Calculations on Hf2PdSb3 in P-4m2 with r2SCAN yield an a-axis lattice constant of 3.937 Å, a c of 8.544 Å, a crystal density of 10.39 g/cm³ and a mean distance to the closest neighbouring atom of 2.898 Å.
With r2SCAN, we obtain for La4BiS7 in P-4m2 an a-axis lattice constant of 4.113 Å, a c of 17.19 Å, a crystal density of 5.646 g/cm³, a mean distance to the closest neighbouring atom of 2.909 Å, a minimum first-shell coordination distance d_min of Bi of 2.909 Å and a largest Bi–ligand distance in the first coordination shell of 2.909 Å.
With PBEsol, we obtain for KBi2NbO6 in C2/m an a-axis lattice constant of 12.58 Å, a b-axis lattice constant of 5.652 Å, a c of 9.030 Å, a crystal density of 6.994 g/cm³, a mean distance to the closest neighbouring atom of 2.099 Å and a conventional-cell β of 107.2 °.
With PBEsol, we obtain for Gadox (Gd2O2S) (+2.25% (11-20) biaxial strain) an a-axis lattice constant of 3.868 Å, a c of 6.744 Å, a crystal density of 7.344 g/cm³, a mean distance to the closest neighbouring atom of 2.406 Å, a minimum first-shell coordination distance d_min of Gd of 2.283 Å and a largest Gd–ligand distance in the first coordination shell of 2.334 Å. As measured, unstrained Gd2O2S (P-3m1) has a = 3.848, c = 6.641 Å (powder, XRD pattern fitting) and a density of 7.34 g/cm³.